compound	space group	system	functional	remark	result
transition state of the gas-phase abstraction Sc(acac)3 + OH → Sc(CH3C(O)CHC(CH2)O)(acac)2 + H2O	-	doublet path; acac: acetylacetonate	ωB97X-D3(BJ)	-	modulus of the imaginary frequency ω‡ 1238 cm-1; sum of Hirshfeld atomic charges Σq over the fragment from reactant 1 0.12 e; summed atomic spin populations Σρ_spin of the reactant 1 fragment 0.37
β-Si3N4(0001) with 6.0 OH and 6.0 NH per nm², after replacing 2.0 OH per nm² by Br	-	1.50 nm² cell	RPBE//r2SCAN+rVV10	the starting surface has a lower form	E_vac(modified) − E_vac(unmodified), each relative to the potential deep in the slab -0.10 eV
F-terminated monoclinic HfO₂(001) (7.6 bridging F/nm²)	-	P atom (bonded to 3 H, and to Hf of the surface) of intact adsorbed PH3, coverage 0.95 per nm²	HSE06 ΔSCF on r2SCAN+rVV10 geometries	its lab check passed, but had no case like this; one of several forms of this termination; the surface is metastable, as it has a lower form	P 2p3/2 core-level binding energy (CLBE, from the surface's pre-adsorption vacuum level, aligned to one measured peak) 137.23 eV
amorphous In-Ga-Zn oxide (In:Ga:Zn = 3:2:1)	-	Ga atom (bonded to 6 O; 3.65 Å from the defect) at an O vacancy holding one H (charge +1; as H on metal; the missing O was bonded to 1 In, 2 Ga and 1 Zn; nearest metals Ga at 1.9 Å, In at 2.4 Å, Zn at 2.5 Å, Ga at 2.6 Å and Ga at 3.5 Å)	LAK on r2SCAN geometries	such values missed their lab check; a learned potential made the glass	NQCC C_Q for Ga-71 15.3 MHz
alpha-alumina	-	nearest-neighbor C_Al–Zn_Al pair, charge +1, spin 1/2, about C1 symmetry, nucleus: O with 4 Al at 1.87 to 2.02 Å, 2.53 Å from the atom with the most spin	r2SCAN on HSE06 geometries	-	oxygen-17 quadrupole coupling constant (QCC) 1.00 MHz; spin density integrated over the atom's Voronoi cell 0.091 electrons
bare Ir(111) slab	-	C atom (bonded to 3 H and C) of intact adsorbed HNEtMe, coverage 0.98 per nm²	r2SCAN ΔSCF on r2SCAN+rVV10 geometries	its lab check passed, but had no case like this	C 1s core-level binding energy (CLBE, Fermi-level reference, aligned to one measured peak) 284.44 eV
Mo substituting for Ru at the Σ3 (111)[1-10] symmetric tilt grain boundary in RuAl with the CsCl structure	-	one solute atom per 0.62 nm²	RPBE	not checked against measurements	solute binding energy at the most stable site relative to a substitutional site in bulk RuAl, negative if bound -0.75 eV
the gas-phase dissociation Y(OEt)3⁺ → Y(OEt)2 + OEt⁺ (rearranged)	-	-	ωB97M-V//ωB97X-D3(BJ)	not checked against measurements	energy of dissociation at 0 K 2.50 eV
the aqueous cleavage of the Al-O bond of Al(OH)2(H2O)-OAl(OH)2(H2O) (a cluster model of Al2O3) by H2O2 (keeping its O-O bond)	-	3 further explicit waters, etchant at 1 mol/L, a path on which the metal first binds the new group	r2SCAN-D4/SMD//B3LYP-D4	this method missed its lab check; the change with temperature is unreliable; the metal has fewer neighbors than in many solids, so may react far more easily than its film; the metal may hold too few waters; ωB97M-V's barriers on metals are below measured ones; forms with a further bridge, which can be much lower, were left out	log10 of the per-bond transition state theory rate in s⁻¹ at 80 °C in 1 M etchant 6.1
TaN (tantalum nitride)	No. 189	ε-phase structure, in shear on (01-10) along [2-1-10], other stresses relaxed	RPBE	-	shear component of the Cauchy stress at an imposed shear strain of 21% 28.6 GPa; shear component of the Cauchy stress at an imposed shear strain of 24.5% 31.2 GPa; shear component of the Cauchy stress at an imposed shear strain of 25.4% 31.5 GPa; shear component of the Cauchy stress at an imposed shear strain of 26.2% 31.3 GPa; shear component of the Cauchy stress at an imposed shear strain of 27.1% 30.1 GPa; shear component of the Cauchy stress at an imposed shear strain of 28% 27.6 GPa
MgO	Fm-3m	Co on Mg's site, net spin 3 μB at charge 0 and 2 μB at charge -1	hybrid DFT (HSE06)	-	transition level ε(0/1-) measured from the VBM 5.07 eV; transition level ε(0/1-) measured down from the CBM 1.47 eV
reactant complex of the gas-phase protolysis Co(tmeda)Cl2 + (CH3)3CNH2 → Co((CH3)3CNH)(tmeda)Cl + HCl	-	quartet; tmeda: tetramethylethylenediamine	ωB97X-D3(BJ)	-	S − S(separated reactants) at 298 K and 1 bar -188.0 J/(mol K); sum of Hirshfeld atomic charges Σq over the fragment from reactant 1 -0.15 e; summed atomic spin populations Σρ_spin of the reactant 1 fragment 2.94
amorphous indium gallium zinc oxide with an atomic ratio of In:Ga:Zn = 3:1:1	-	Ga atom (bonded to 4 O at 1.82 to 1.89 Å), defect-free, quenched sample 7	HSE06 on r2SCAN geometries	such values missed their lab check; a learned potential made the glass; the sign means little, as η is near 1	NQCC C_Q for Ga-71 -14.4 MHz
Lu on the Hf sublattice at the 180° domain boundary on (010) in polar orthorhombic Hf₀.₅Zr₀.₅O₂ (Pca2_1, No. 29)	-	with the tetragonal pattern reversed and the polar layers in register, which is locally Pbca, cations ordered in planes that alternate along c, charge -1, defect at (0, 0, 0) of the non-polar parent's cell, one defect per 53 Å² of wall	LDA on r2SCAN+rVV10 geometries	not checked against measurements; uncorrected for its images' field, which can attract the wall	defect binding energy at the domain wall, where positive values favour binding 0.030 eV; magnitude of the energy change of the defect from one domain to the other 0.001 eV
molecular O₂ interstitial defect in amorphous InZnO (In/Zn = 1/5)	-	-	hybrid DFT (HSE06)	a learned potential made the glass; not checked against measurements, and a related check on crystals missed	standard deviation among sites neighboring voids of the 0/-2 charge-state transition level 0.25 eV; standard deviation among sites neighboring voids of the 0/-1 charge-state transition level 0.28 eV
Pb₂ZrTiO₆ (PZT 50/50)	No. 160	Feᵢ defect	r2SCAN with HSE06 band edges	a lower state may be missing; less sure for a partly filled d or f shell; the host's gap is unsure	transition level ε(1+/0) measured from the VBM 3.10 eV; transition level ε(1+/0) measured down from the CBM 0.78 eV
amorphous HfSiO₄ network	-	reaction Hf-O + HBr → Hf-Br + H-O of one molecule with one Hf-O bond, at one 2.01 Å bond picked for a low transition state, with the attacked Hf bonded to 6 O, and the leaving O to 1 Si and 1 Hf at an angle of 103° to the bond	PBE0-D3(BJ) on r2SCAN+rVV10 geometries	a learned potential made the glass; the molecule falls apart with no barrier; the attacked bond doesn't fully break	theoretical Eg(Γ) of the product cell 6.33 eV
GaN(0001), with NH2 on three in four of the top Ga atoms and NH3 on the rest, after replacing 5.7 NH2 per nm² by Br	-	1.05 nm² cell	r2SCAN+rVV10	a rebuilt layer, which a real surface needn't reach; the polar slab has an unscreened field	VBM of the upper half of the slab vs. vacuum -6.76 eV; LUMO energy of the top half of the slab with respect to the vacuum level -3.53 eV
HfN (hafnium nitride)	No. 225	unsupported (110) film with a thickness of 1.75 nm, made, 11 atomic layers	RPBE on rescaled r2SCAN geometries	-	largest atomic moment, m_max 0.32 μ_B; algebraically smallest magnetic moment on any atom (largest moment defined as positive) -0.01 μ_B; net magnetic moment per 22-atom cell (sum of atomic moments) 0.67 μ_B
the reaction MoCp2Cl2* → Mo(cyclo[CCHCHCHCH])CpCl2* + H* on Mo(110) precovered with 11.4 O per nm²	-	1.75 nm² cell	RPBE//rev-vdW-DF2	the layer has a lower arrangement that the search missed; the layer rearranges into a higher form than its reference, and a lower one may exist; it binds differently on the clean surface	ETS(covered) − ETS(clean), both relative to the gas phase 1.37 eV
(101)-oriented alpha-cristobalite SiO₂ with a silanol number of 4.9 OH/nm2 (all single silanols)	-	reaction O-AlBr2* + H2O → O-AlBr(OH)* + HBr (co-reactant's ligand exchange; following O-H* + AlBr3 → O-AlBr2* + HBr; the grafted Al is bonded to one O and one OH of the surface), 1.63 nm² cell	HSE06-D3(BJ)//r2SCAN+rVV10 with a CCSD(T) cluster correction	r2SCAN+rVV10 missed its lab check on barriers; a higher saddle may lie on the way; a lower path may exist; the products lie above the transition state; the saddle covers only part of the step	forward barrier from the adsorbed state 1.25 eV; saddle-point energy relative to the reactant asymptote 0.24 eV; overall energy barrier including desorption (largest rise from any state to a subsequent one) 1.58 eV
amorphous indium gallium zinc oxide with an atomic ratio of In:Ga:Zn = 4:2:3	-	In atom (neighbours O at 2.09, 2.19, 2.20 and 2.30 Å; H at 1.76 Å; nearest metal Ga at 3.18 Å; 1.76 Å from the defect) at an O vacancy holding one H (charge -1; as H on metal; the missing O was bonded to 1 In, 1 Ga and 2 Zn; nearest metals Ga at 1.7 Å, Zn at 1.9 Å, Zn at 1.9 Å, In at 2.6 Å and Ga at 3.2 Å)	r2SCAN ΔSCF	not checked against measurements; a learned potential made the glass; metals trap two of the electrons, and in HSE06 such forms are almost never as stable as charge +1; without the cell's charged background, about 0.2 eV higher per unit of positive charge	In 3d XPS binding energy shift vs. the mean over In atoms in the defect-free film 0.10 eV
(0001) face of 4H-SiC with one hydrogen atom bonded to every surface silicon atom	-	etch step (*C)3Si• + C2F6(g) → (*C)3SiF + CF3(CF2)(g) (the dangling bond taking F from C2F6), 0.98 nm² cell	RPBE//r2SCAN+rVV10	r2SCAN+rVV10 missed its lab check on barriers; on the hexagonally stacked one of this polytype's two terraces; semilocal DFT tends to lower or remove radicals' barriers	forward barrier from the adsorbed state 0.93 eV; saddle-point energy relative to the separated-reactant asymptote 1.00 eV; reverse activation barrier with respect to the adsorbed final state 2.07 eV; overall energy barrier (largest increase from any state to a subsequent one, including desorption) 1.00 eV
atomic I adsorbed on Ni-terminated δ-Ni2Si(100) (axes b < a < c) precovered with 22.9 Ni per nm²	-	1.05 nm² cell	rev-vdW-DF2	-	net QTAIM charge on the adsorbate -0.13 e; ΔΦ_ads -0.20 eV; highest-frequency harmonic mode of the adsorbate 92 cm-1